| Crystal | Space group | Case | Method | Remark | Result |
|---|---|---|---|---|---|
| chlorine adatom on Si-terminated CoSi₂(111) bearing 9.9 preadsorbed chlorine atoms per square nanometre | - | surface cell area 1.12 nm² | RPBE//rev-vdW-DF2 | the same calculation in rev-vdW-DF2 missed its lab check on clean surfaces; the surface itself rearranges; the layer rearranges into a lower form than its reference; the layer has a lower arrangement that the search missed; may include a further rebuilding of the surface | energy of adsorption (negative = exothermic) -1.76 eV |
| Ni₃Si | Pm3̄m, #221 | zirconium incorporated on the nickel sublattice (Zr_{Ni}), Δμ_i ≤ 0 and vacancy E_f ≥ 0 as the only bounds on the rich limits, no limits from other compounds | r²SCAN | not checked against measurements | Zr impurity formation energy in the Ni-rich limit, referenced to bulk Zr 1.10 eV; Zr impurity formation energy in the Si-rich limit, referenced to bulk Zr 0.52 eV |
| NH2 adsorbed on Ru(10-15) precovered with 0.6 cymene per nm² | - | 1.69 nm² cell, cymene: p-cymene | rev-vdW-DF2 | the search may have missed a lower arrangement of the layer | Bader charge on the adsorbate (net) -0.37 e; work function shift upon adsorption -0.12 eV; highest harmonic vibrational frequency of the adsorbate 3445 cm^-1 |
| N on O's site near the interface of amorphous HfO2 on amorphous In3GaZn2O8 | - | 0.5 Å into the amorphous In3GaZn2O8 from interface 1, at a site bonded to 1 Ga + 1 Hf + 1 Zn | HSE06 | one site in one model; includes a wider rearrangement of the stack; not converged with the cell's size; its depth differs with its charge; this method missed its lab check | defect effective U parameter centered on charge state +4 -0.55 eV; defect effective U parameter centered on charge state +3 0.18 eV |
| bixbyite In₂O₃ | - | vacancy–silicon defect pair (v_{In}–Si_{In}), charge -2, C1 symmetry, local vibrational mode: the 2nd highest of 4 | HSE06 at r²SCAN's lattice | its lab check passed, but had no case like this | vibrational frequency in the harmonic approximation 866 cm^-1 |
| WO₃ | P2₁/c, #14 | manganese incorporated on the tungsten sublattice (Mn_{W}) | r²SCAN with HSE06 band edges | such peaks were too low in GaN; this method missed its lab check on levels | free-to-bound emission peak (radiative electron capture, initial q = -1) 0.72 eV |
| clean (111) surface of Ir | - | reaction WF6 → WF5* + F* (dissociative adsorption), 1.02 nm² surface cell | rev-vdW-DF2//r²SCAN+rVV10 | r2SCAN+rVV10 missed its lab check on barriers; the saddle may be that of another motion | activation energy from the adsorbed state 0.82 eV; transition-state energy relative to the separated reactants 0.57 eV; reverse activation barrier E_a(rev) 0.09 eV; E_a,overall (largest energy increase from any state to a later one) 0.82 eV |
| (Li, P)-codoped w-GaN with Li on 12.5% and P on 12.5% of cation sites | - | zero stress, one Ga₃₆Li₆P₆N₄₈ SQS supercell, coherent switching path through the planar layered-hexagonal structure | r²SCAN | not checked against measurements | polarisation switching barrier 363.9 meV per formula unit; energy difference between the reversed and initial states at fixed dopant positions 18.2 meV per formula unit |
| gaseous PtF5I | - | - | r²SCAN-D4//ωB97X-D3(BJ) | the singlet is spin-contaminated, so the true gap may be twice this; strong spin-orbit coupling is left out | singlet–triplet gap (E_S − E_T) 5.8 kJ/mol |
| BN | - | struck B lattice atom, hexagonal BN structure, atom with 3 N neighbours, 192 atoms at 0 K, lattice from r2SCAN+rVV10, recoil direction [0.37 -1 0.63 0.62] (58° from a bond), passing 0.6 Å from the N atom 4.1 Å along the path, one run with a 39.1 eV recoil | PBEsol on r²SCAN geometries | not checked against measurements | trajectory's peak potential energy above that of the defect-free crystal 29.58 eV |
| amorphous In-Ga-Zn-O (In:Ga:Zn = 2:1:1) | - | O atom (bonded to 2 In and 2 Ga; to 2 In, 2 Ga and 1 Zn without the defect; 3.79 Å from the defect) at an O vacancy with one H 2.1 Å away (charge -1; as H on metal; the missing O was bonded to 2 Ga and 1 Zn; the metals nearest to the vacant site are Ga at 1.6 Å, Zn at 1.9 Å, Ga at 1.9 Å, Ga at 2.7 Å and Zn at 3.4 Å) | LAK on r²SCAN geometries | such values missed their lab check; a learned potential made the glass; it may ionize in a larger cell; metals trap two of the electrons, and in HSE06 such forms are almost never as stable as charge +1; the sign means little, as η is near 1 | ¹⁷O quadrupolar coupling constant C_Q -3.08 MHz |
| β-Si₃N₄(0001) with NH₂ and NH coverages of 6.0 and 6.0 nm⁻² | - | band of the antisymmetric Si-N stretch of N bonded to Hf and two Si (one mode per cell) at the reacting site after the step N-H* + HfI4 → N-HfI3* + HI, cell area 1.5 nm² | PBEsol | such values missed their lab check in r2SCAN+rVV10; the product may have lower forms | vibrational frequency in the harmonic approximation 1034 cm^-1 |
| indium gallium oxide (amorphous, 2 In per 1 Ga) | - | O atom (bonded to 2 In and 1 Ga; 3.89 Å from the defect) at an O vacancy (charge 0; the missing O was bonded to 1 In and 2 Ga; nearest metals Ga at 1.7 Å, Ga at 2.0 Å, In at 2.4 Å, In at 2.9 Å and Ga at 3.7 Å) | r²SCAN | such values missed their lab check; a learned potential made the glass; it may ionize in a larger cell | ¹⁷O quadrupolar coupling constant C_Q 5.47 MHz; EFG asymmetry parameter η 0.11 |
| ε-TaN(101̄1), N-terminated, with one N at 2.4 Å depth replaced by Cu | - | - | rev-vdW-DF2 | this method missed its lab check on pure metals | substitution energy E_sub, Cu on N site, μ_Cu = μ(bulk Cu), μ_N = μ(NH₃, gas) − 3/2 μ(H₂) 5.83 eV; impurity segregation energy, E(this site) − E(same site type 4.8 Å deep) -0.85 eV |
| CHCHCC/Rh(100) | - | - | RPBE//rev-vdW-DF2 | the same calculation in rev-vdW-DF2 missed its lab check | E_form using CH₄ gas and H₂ gas as references 5.35 eV |
| hydroxylated anatase TiO₂(001) surface (4.7 terminal OH/nm²) | - | C atom (bonded to 3 H and N; one of 8 alike) of intact adsorbed Hf(NMe2)4, adsorbed at an areal density of 0.78/nm² | r²SCAN ΔSCF on r²SCAN+rVV10 geometries | its lab check passed, but had no case like this; the real surface's full reconstruction is left out; at best metastable, as a reacted form is lower | C 1s core-level binding energy (CLBE, from the surface's pre-adsorption vacuum level, aligned to one measured peak) 290.83 eV |